DD-r2SCAN predicts that N_{i}–In_{Ga} in GaN (gallium(III) nitride) (overall spin moment 1 μB when the defect charge is +2, 2 μB when it is +1) (remark: the pair isn't bound at some charges; such values missed their lab check) has a relaxation energy (charge +2, from the geometry of charge +1) of 0.80 eV, a Huang Rhys factor (charge +2, from the geometry of charge +1) of 22, an effective phonon energy (charge +2, along the +2/+1 configuration coordinate) of 33 meV, a relaxation energy (charge +1, from the geometry of charge +2) of 1.04 eV, a Huang Rhys factor (charge +1, from the geometry of charge +2) of 24 and an effective phonon energy (charge +1, along the +2/+1 configuration coordinate) of 39 meV.

HISS gives Au on Si's site next to Ge on Si's site in diamond cubic Si in Fd-3m (net spin 3 μB at charge 0 and 2 μB at charge -1, in a metastable form at charge -1) (remark: the spin is unsure; the pair isn't bound at some charges; such values missed their lab check) a relaxation energy (charge 0, from the geometry of charge -1) of 0.18 eV, a Huang Rhys factor (charge 0, from the geometry of charge -1) of 11, an effective phonon energy (charge 0, along the 0/-1 configuration coordinate) of 16 meV, a relaxation energy (charge -1, from the geometry of charge 0) of 0.16 eV, a Huang Rhys factor (charge -1, from the geometry of charge 0) of 11 and an effective phonon energy (charge -1, along the 0/-1 configuration coordinate) of 15 meV.